Calculated properties

- N vacancy with added H near the Al₂O₃/Al₀.₂₅Ga₀.₇₅N(0001) interface, 1.5 Å into the Al0.25Ga0.75N from interface 1, the Ga face, (0001), of Al0.25Ga0.75N against Al2O3: DFT (r2SCAN) (remark: one site in one model; the defect moves or rebonds away from this site; includes a wider rearrangement of the stack; not checked against measurements) binding energy relative to an isolated H atom with the Fermi level at the conduction band minimum of Al₀.₂₅Ga₀.₇₅N (positive = bound) 2.06 eV
- La on Si's site with added H near the interface of nitrided SiO2 on the polar faces of 4H-SiC, 2.9 Å into the 4H-SiC from interface 1, the Si face, (0001), of 4H-SiC against nitrided SiO2: hybrid DFT (HSE06) (remark: one site in one model; not checked against measurements) energy released on binding a free H atom, with the defect in charge state +1 both before and after 2.53 eV, energy released on binding a free H atom, with the defect in charge state 0 both before and after 2.14 eV, energy released on binding a free H atom, with the defect in charge state -1 both before and after 0.74 eV, BE vs. free H atom (EF at 4H-SiC VB edge, positive = bound) 2.00 eV, binding energy with respect to free atomic hydrogen for a mid-gap Fermi level in 4H-SiC (positive means favourable) 1.60 eV, Eb vs. free H atom (EF = Ec of 4H-SiC, > 0 if bound) 0.74 eV
- B_Si associated with H near the interface between SiO₂ and Si(001), model 2, 2.8 Å into the Si from interface 1: hybrid DFT (HSE06) (remark: one site in one model; includes a wider rearrangement of the stack; not checked against measurements) energy released on binding a free H atom, with the defect in charge state -1 both before and after 1.53 eV, E_bind (isolated H atom reference, EF = E_VBM(Si), > 0 if bound) 2.51 eV, H detachment energy to a free atom (electron chemical potential at Si midgap, positive if bound) 1.95 eV, energy gained on binding a free hydrogen atom when the Fermi level lies at the conduction band minimum of silicon 1.53 eV